At the PBE0-D3(BJ) level, gaseous Hf(NMe2)4(NMe3) shows a shortest Hf-N distance (centre to ligand) of 2.058 Å, a longest Hf-N distance (centre to ligand) of 2.636 Å, an intrinsic atomic orbital charge on the central Hf of 1.36 e and a Bader charge on the central Hf of 2.48 e.
According to ωB97X-D3(BJ), gaseous Hf(NMe2)2(OMe)⁻ (singlet, anion of: bis(dimethylamido)(methoxo)hafnium) has a shortest Hf-N distance (center to ligand) of 2.078 Å, a longest Hf-N distance (center to ligand) of 2.089 Å, a Hf-O distance of 1.957 Å, a N-Hf-N angle of 108 degrees, a smallest N-Hf-O angle of 115 degrees and a largest N-Hf-O angle of 137 degrees.